* (112̄0) MgPb₄S₂Se₃ surface (space group R3m), 4.2 Å thick film: vdW-DF2 (remark: doubtful: it includes the strain energy of another functional's geometry) surface energy per unit area 0.2 J m-2
* (111) Ca₂RuH₆ surface (space group Fm3̄m), 4.1 Å thick film: PBEsol surface energy per unit area 0.6 J m-2